First-principles data

Q: What does r2SCAN+rVV10 give for Br1 I1 Zr1 in P2₁/m?
A: The formation energy is -1.25 eV per atom.